DFT results

With GGA-PBE, we obtain for WMn (Cmmm) a lattice constant a of 3.138 Å, a lattice constant b of 4.317 Å, a lattice constant c of 4.106 Å, a density of 14.26 g/cm³, a mean distance to the nearest neighbour of 2.584 Å and a shortest distance from Mn to its first shell of neighbours of 2.584 Å.
With PW91, we obtain for YGaN<sub>2</sub> (#166) an energy of formation of -1.0 eV/atom.
With GGA-PBE, we obtain for B2 nickel monoaluminide (uniaxial strain ∥ [111]: -1%) (remark: without LO-TO splitting) a top optical phonon of 305 cm-1.
Calculations on 2H-aluminium nitride (+1% biaxial strain parallel to (0001)) with GGA-PBE yield an energy relative to the unstrained cell of 2.851 meV/atom and a mean in-plane stress, positive in tension of 4.289 GPa.
With PBEsol+D3, we obtain for GaAl2As3 (P3m1) (on the lattice of GaAl2P3) a calculated smallest direct gap of 1.807 eV.
With GGA-PBEsol, we obtain for Fe<sub>3</sub>PtNi<sub>4</sub> (#123) (uniaxial strain ∥ [001]: -0.5%) a mean transverse strain of 0.198 %.
Calculations on ordered CeSn<sub>0.5</sub>Si<sub>0.5</sub>O<sub>4</sub> (#119) (+2% biaxial strain parallel to (110)) with GGA-PBE yield an energy relative to the unstrained cell of 5.914 meV/atom and a mean in-plane stress, positive in tension of 3.288 GPa.
With GGA-PBEsol, we obtain for an ultrathin sheet of BiSbI<sub>6</sub> (strained +1.6% along both in-plane axes) an ionization energy of 6.3 eV.
Calculations on Cs<sub>2</sub>PtI<sub>6</sub> (cesium hexaiodoplatinate(IV)) (#225) (-2.4% biaxial strain parallel to (001)) with r²SCAN yield an energy relative to the unstrained cell of 3.026 meV/atom and a mean in-plane stress, positive in tension of -0.492 GPa.
With PET-OMAD-S (machine-learned potential), we obtain for Lu<sub>3</sub>CuS<sub>3</sub>Te<sub>2</sub> (#189) an elastic constant C11 of 60.10 GPa, an elastic constant C12 of 49.85 GPa, an elastic constant C13 of 27.70 GPa, an elastic constant C33 of 45.56 GPa and an elastic constant C44 of -5.49 GPa.
With GGA-PBEsol, we obtain for Ti<sub>2</sub>BiAlO<sub>6</sub> (#123) (at a pressure of 5 GPa) a density of states within about 0.2 eV of the Fermi level of 0.122 states/eV per atom.
With PBE+D3(BJ), we obtain for ordered WS<sub>0.25</sub>Se<sub>1.75</sub> (#8) (uniaxial strain ∥ [100]: +1.5%) a lattice constant a of 26.46 Å, a lattice constant b of 3.262 Å, a lattice constant c of 5.650 Å, a density of 9.220 g/cm³, a mean distance to the nearest neighbour of 2.504 Å and a shortest distance from Se to its first shell of neighbours of 2.532 Å.
Calculations on ordered CdS<sub>0.4</sub>Se<sub>0.2</sub>Te<sub>0.4</sub> (#119) with LDA yield a calculated smallest direct gap of 0.504 eV.
Calculations on ordered Cs<sub>0.5</sub>Rb<sub>0.5</sub>MgI<sub>3</sub> (#187) with LDA yield a calculated smallest direct gap of 2.677 eV.
Calculations on an ultrathin sheet of ordered W<sub>0.5</sub>Mo<sub>0.5</sub>O<sub>3</sub> with MS2 (remark: doubtful) yield an electron affinity of 6.9 eV.
With LDA, we obtain for RuCoAl2 (Fm-3m) a density of states within about 0.2 eV of the Fermi level of 0.610 states/eV per atom and a mean Fermi velocity of 4.270 10⁵ m/s.